Simulation summary

formula, case, theory, remark, ΔE of the parent bulk phase versus wurtzite (P63mc) [meV per cation]
"free-standing rs-AlN(100) (bulk space group Fm-3m, thickness of 8 cation layers)", "2×2 cell, with 2 H2O taken up on each face per 32 Å² cell", one-shot HSE06 on r2SCAN+rVV10 orbitals and geometries, not checked against measurements, 314.4